Simulation summary

According to DFT (PBEsol), a single Ni adatom on Pt(111) under 3% of biaxial tension has a distance to the nearest Pt atom (at the easiest hop's saddle) of 2.32 Å, a height above the clean surface's outermost atom (at the easiest hop's saddle) of 1.59 Å, a Bader charge (at the easiest hop's saddle) of 0.34 e and a magnitude of its Hirshfeld spin moment (at the easiest hop's saddle) of 0.73 μB.